Simulation summary

| crystal | case | theory | remark | result |
|---|---|---|---|---|
| heavily As-doped diamond (Fd-3m, doping concentration 5.5 × 10²¹ cm⁻³, 3.12% of C lattice sites) | non-SOC calculation, ordered array of neutral impurities, host at its undoped r2SCAN lattice constants | LAK on r2SCAN geometries | not checked against measurements; the Fermi level is uncertain | Fermi level above the conduction band edge 0.585 eV |
| In₂O₃ (Ia-3) doped with germanium to 4.8×10²⁰ cm⁻³ (1.56% of the indium sites) | charge-neutral periodic doping, site bonded to 6 oxygen atoms, cell fixed to the undoped r2SCAN lattice, dopant site symmetry -3, no spin-orbit interaction | TASK on r2SCAN geometries | not checked against measurements; another form is close in energy, and other methods may prefer it | Fermi level above the conduction band edge (undoped host with as many electrons in rigid bands) 0.758 eV; density of states at the Fermi level (undoped host with as many electrons in rigid bands) 1.1e+21 per eV per cm³ |
| In₂O₃ (Ia-3) doped with iodine to 9.5×10²⁰ cm⁻³ (2.08% of the oxygen sites) | non-SOC calculation, ordered array of neutral impurities, host at its undoped r2SCAN lattice constants | LAK on r2SCAN geometries | not checked against measurements | Fermi level above the conduction band edge 1.153 eV |
| MgZnO2 (Pmc21) with Sb on 6.25% of the Mg sites (1.3×10²¹ cm⁻³) | ordered alloy, periodic array of neutral dopants, at the undoped r2SCAN lattice, site symmetry m, no spin-orbit coupling | TASK on r2SCAN geometries | not checked against measurements; another form is close in energy, and other methods may prefer it | Fermi level above the conduction band edge (undoped host with as many electrons in jellium) 1.032 eV |
| cubic ZnS (F-43m) doped with Cl on 3.12% of the S sites (8.0×10²⁰ cm⁻³) | non-SOC calculation, ordered array of neutral impurities, host at its undoped r2SCAN lattice constants | DFT-r2SCAN | not checked against measurements | Fermi level above the conduction band edge (undoped host with as many electrons in rigid bands) 1.010 eV; density of states at the Fermi level (undoped host with as many electrons in rigid bands) 2.2e+21 per eV per cm³ |
| F-43m AlP host with sulfur incorporated at 1.56% of the phosphorus lattice positions (3.8×10²⁰ cm⁻³) | non-SOC calculation, ordered array of neutral impurities, host at its undoped r2SCAN lattice constants | LAK on r2SCAN geometries | not checked against measurements | Fermi level above the conduction band edge 0.206 eV |
| CdSe:Al (wurtzite, P63mc) with Al_Cd on 6.25% of the Cd sublattice, 1.1×10²¹ cm⁻³ | ordered neutral dopants, r2SCAN+rVV10 lattice parameters of the pristine host, spin-orbit coupling neglected | LAK on r2SCAN geometries | not checked against measurements | Fermi level above the conduction band edge (undoped host with as many electrons in jellium) 1.422 eV |
| Zn2SnO4 (P4122) with Ti on 3.12% of the Zn sites (7.7×10²⁰ cm⁻³) | periodic array of neutral dopants, site beside 6 O, at the undoped r2SCAN lattice, no spin-orbit coupling | LAK on r2SCAN geometries | not checked against measurements | Fermi level above the conduction band edge (undoped host with as many electrons in rigid bands) 0.945 eV; density of states at the Fermi level (undoped host with as many electrons in rigid bands) 1.5e+21 per eV per cm³ |
| Zn₂SnO₄ (P₄₁₂₂) with Cl at 1.5×10²¹ cm⁻³ on 3.12% of O sites | supercell with periodic neutral dopants, first shell 3 Zn and 1 Sn, lattice vectors of the undoped host (r2SCAN), local symmetry 1, scalar-relativistic (no SOC) | LAK on r2SCAN geometries | not checked against measurements | Fermi level above the conduction band edge (undoped host with as many electrons in rigid bands) 1.361 eV; density of states at the Fermi level (undoped host with as many electrons in rigid bands) 2.2e+21 per eV per cm³ |
| F-43m CdTe host with bromine incorporated at 3.12% of the tellurium lattice positions (4.5×10²⁰ cm⁻³) | ordered neutral dopants, r2SCAN+rVV10 lattice parameters of the pristine host, spin-orbit coupling neglected | LAK on r2SCAN geometries | not checked against measurements | Fermi level above the conduction band edge (undoped host with as many electrons in rigid bands) 0.967 eV; density of states at the Fermi level (undoped host with as many electrons in rigid bands) 2e+21 per eV per cm³ |
| AlP (F-43m) with Se on 3.12% of the P sites (7.6×10²⁰ cm⁻³) | periodic array of neutral dopants, at the undoped r2SCAN lattice, no spin-orbit coupling | DFT-r2SCAN | not checked against measurements | Fermi level above the conduction band edge (undoped host with as many electrons in jellium) 0.353 eV |
| BP (F-43m) with C on 3.12% of the B sites (1.3×10²¹ cm⁻³) | periodic array of neutral dopants, at the undoped r2SCAN lattice, no spin-orbit coupling | DFT-r2SCAN | not checked against measurements | Fermi level above the conduction band edge (undoped host with as many electrons in rigid bands) 0.304 eV; density of states at the Fermi level (undoped host with as many electrons in rigid bands) 6.9e+21 per eV per cm³ |
| GaP (F-43m) with Te on 3.12% of the P sites (7.7×10²⁰ cm⁻³) | periodic array of neutral dopants, at the undoped r2SCAN lattice, no spin-orbit coupling | HSE06 on r2SCAN geometries | not checked against measurements; the sampled k-points may miss some valleys | Fermi level above the conduction band edge 0.239 eV |
| Zn2SnO4 (P4122) with Mo on 12.5% of the Zn sites (3.1×10²¹ cm⁻³) | periodic array of neutral dopants, site beside 6 O, at the undoped r2SCAN lattice, no spin-orbit coupling | TASK on r2SCAN geometries | not checked against measurements | Fermi level above the conduction band edge (undoped host with as many electrons in rigid bands) 1.801 eV; density of states at the Fermi level (undoped host with as many electrons in rigid bands) 3.8e+21 per eV per cm³ |
| F-43m CdTe host with bromine incorporated at 1.56% of the tellurium lattice positions (2.3×10²⁰ cm⁻³) | ordered neutral dopants, r2SCAN+rVV10 lattice parameters of the pristine host, spin-orbit coupling neglected | TASK on r2SCAN geometries | not checked against measurements | Fermi level above the conduction band edge (undoped host with as many electrons in rigid bands) 0.662 eV; density of states at the Fermi level (undoped host with as many electrons in rigid bands) 7.6e+20 per eV per cm³ |
| InAlP₂ (P-4m2) with 6.25% of the P sites occupied by Te (1.4×10²¹ cm⁻³) | ordered alloy, periodically repeated neutral dopants, lattice constants fixed at the undoped r2SCAN values, no SOC | HSE06 on r2SCAN geometries | not checked against measurements; the sampled k-points may miss some valleys | Fermi level above the conduction band edge (undoped host with as many electrons in jellium) 0.437 eV |